Task: estimate the HSE06+D3 result for GePS in Pnna.
Answer: mean lattice thermal conductivity with one isotope of each element at 300 K by the Boltzmann equation in HSE06 7.24 W/(m K)